Computed values

compound & space group & system & method & remark & result \\
\hline
o-hafnium dioxide & Pca2$_1$ & C dopant on an O site neighboring a Si dopant on a Hf site (CO–SiHf), charge +4, at a 4-fold site of O, C1 symmetry, local vibrational mode: the 2nd highest of 5, mainly a stretch of O-C & r2SCAN meta-GGA & its lab check passed, but had no case like this & harmonic isotopic shift Δν relative to ¹²C on ¹³C labeling of the defect's C atom -35.9 1/cm; Δω$_{harm}$ (¹⁶O → ¹⁸O at an O site 1.28 Å from the defect C) -25.2 1/cm \\
monolayer of MoS2 & - & one impact of a neutral 25 eV Cl atom, incident along the normal, on a line that passes 1.44 Å from S at the top and 1.89 Å from S at the top, slab at 0 K & r2SCAN molecular dynamics & the total energy wasn't well conserved; one trajectory, not a mean & final kinetic energy E$_k$ of the atoms left behind after a 700 fs simulation 8.82 eV; potential-energy increase ΔE$_p$ in the final frame, at 700 fs 9.76 eV; energy dissipated by the damping representing the surrounding solid by the end of the 700 fs run 5.89 eV \\
bare anatase TiO2(101) & - & ordered monolayer of the carboxylic acid C7HF5O2 (R-COOH → RCOO* + H*, R = pentafluorophenyl, H* on a surface anion), 2.58 molecules per nm², 1 per cell & optB88-vdW on rev-vdW-DF2 geometries & not checked against measurements & average reaction energy per adsorbate (uncoated surface and gas as reference, negative = favourable) -2.05 eV \\
solid V(C8H7F3NO2)3 (C8H7F3NO2 has SMILES Cc1nc(C=C([O-])C(F)(F)F)oc1C) & - & molecular crystal, space group P21/c, 4 formula units per primitive cell & PBE0-D4//rev-vdW-DF2 & the same calculation in rev-vdW-DF2 missed its lab check on differences between like compounds & static sublimation energy without vibrational contributions 142.6 kJ mol⁻¹; ΔH$_{sub}$(298 K) estimated as ΔE$_{static}$ − 2RT 137.6 kJ mol⁻¹; van der Waals (D4) contribution to the static-lattice sublimation energy 156.8 kJ mol⁻¹ \\
gallium monoarsenide (GaAs) & - & Ta interstitial (Ta$_\text{i}$), charge +1, spin 1, about C3v symmetry, nucleus: Ga with 4 As at 2.44 to 2.45 Å, 4.7 Å from the atom with the most spin, mean of 6 alike & HSE06 hybrid DFT & the isotropic part lacks core polarization & ⁶⁹Ga isotropic hyperfine coupling 20.3 MHz; b(⁶⁹Ga) (axial hf term, A∥ = a + 2b) 0.98 MHz \\
indium monophosphide (InP) & - & C dopant on a P site neighboring the P vacancy (CP–VP), charge +2, Cs symmetry, local vibrational mode: the 3rd highest of 3, mainly a stretch of In-C & RPBE at r2SCAN's lattice & - & harmonic wavenumber for a supercell of 64 lattice sites with single-k-point sampling 462 1/cm \\
InAlP2 (P-4m2) with S on 3.12% of the P sites (6.8×10²⁰ cm⁻³) & - & ordered alloy, periodic array of neutral dopants, at the undoped r2SCAN lattice, no spin-orbit coupling & r2SCAN meta-GGA & the same calculation in HSE06 missed its lab check & optical effective mass for E ∥ c (pure host, rigid bands, equal electron count) 0.335 m_0; optical effective mass perpendicular to the c axis (undoped host, rigid bands, same electron concentration) 0.499 m_0 \\
hexagonal lanthanum(III) oxide & - & Al dopant on a La site neighboring the O vacancy (AlLa–VO), charge +2, on the O site with 6 La at 2.73 Å and the O site with 4 La at 2.37 to 2.45 Å, atom: Al with 4 O at 1.80 to 1.82 Å, part of the defect & HSE06 ΔSCF on r2SCAN geometries & such values missed their lab check, which had only other elements & Al 2p core-level binding energy shift relative to substitutional Al on the La site in charge state 0 0.10 eV \\
c-boron monophosphide & - & Cu interstitial (Cu$_\text{i}$), charge +1 & HSE06 (partly with r2SCAN force constants) + T-matrix & not checked against measurements & lowest resonance frequency in phonon scattering from the phase shifts, including broad resonances 4.0 THz \\
an O vacancy with added 2 H near the interface of SiO2 on the polar faces of 4H-SiC & - & 5.0 Å into the amorphous SiO2 from interface 1, the Si face, (0001), of 4H-SiC against SiO2 & HSE06 hybrid DFT & one site in one model; a metastable level; the passivant doesn't stay bonded at the defect; this method missed its lab check & position of the +2/+1 charge transition level relative to the valence-band maximum of 4H-SiC 1.93 eV \\
magnesium cluster (n = 5) on a bare TaC(100) substrate & - & unreacted with the surface & DFT (PBEsol) & the same calculation in r2SCAN+rVV10 missed its lab check; a larger cell may hold a lower, longer shape & relative energy of the upright or heaped isomer with respect to the flat-lying isomer 0.61 eV \\
stepped Nb(110) surface with a single Ta adatom at a close-packed step & - & - & DFT (PBEsol) & the same calculation in r2SCAN+rVV10 missed its lab check on metal adatoms & adsorption energy at the step foot, relative to the free atom (negative = bound) -8.160 eV \\
TS of the ligand exchange CrO$_2$Cl$_2$(g) + SiH$_2$Cl$_2$(g) → CrH(O)$_2$Cl(g) + SiHCl$_3$(g) & - & singlet path & ωB97X-D3(BJ) & - & interatomic distance R(Cr-Cl) of the cleaving bond 2.34 Å; Mayer bond order (MBO) of the Cr–Cl bond being broken 0.68; interatomic distance R(Si-H) of the cleaving bond 1.62 Å; Mayer bond order (MBO) of the Si–H bond being broken 0.43; distance between the Cr and H atoms of the bond being made 1.66 Å; Mayer bond order of the developing chromium–hydrogen bond 0.45 \\
amorphous In-Zn mixed oxide with a molar In-to-Zn ratio of 1:2 & - & H atom (neighbours Zn at 1.63 Å (which has 3 O), Zn at 1.75 Å (3 O); nearest O at 2.62 and 2.75 Å) at an O vacancy holding one H (charge 0; as H on metal; the missing O was bonded to 1 In and 3 Zn; nearest metals Zn at 2.0 Å, Zn at 2.3 Å, Zn at 2.3 Å, In at 2.4 Å and Zn at 2.7 Å) & r2SCAN meta-GGA & a learned potential made the glass; it may ionize in a larger cell; this form is never the stable one in HSE06 & s-orbital spin population in the atom's PAW sphere 0.008 electrons \\
Cl-for-O substitution in amorphous In-Zn oxide with 2 In to every 1 Zn & - & - & HSE06 hybrid DFT & a learned potential made the glass; not checked against measurements; the sites that gave a value needn't be typical & std. dev. of ΔE$_r$ among sites (O vacancy filling, reactant ½Cl$_2$, charge state 0 to +1, Fermi level at the CB minimum) 0.27 eV \\
acid-mediated (H$_3$O⁺) hydrolytic rupture of the Ge–O bond in the oxidized-SiGe model compound Ge(OH)$_3$-OSiH$_3$ in water & - & 1 further explicit water, etchant at 1 mol/L, associative path & DLPNO-CCSD(T)/CBS//B3LYP-D4 plus ωB97M-V/SMD solvation & this method missed its lab check; in ωB97M-V/SMD it lies below a neighboring minimum, so is no barrier from that side; with so few waters the separated reactants lie too high, so the etchant seems too reactive & free energy of TS1 (Ge–O formation with H transfer) relative to the isolated reactants at 25 °C 54.0 kJ mol⁻¹; Gibbs free energy of the second transition state (H transfer) relative to the separated reactants at 25 °C 55.8 kJ mol⁻¹ \\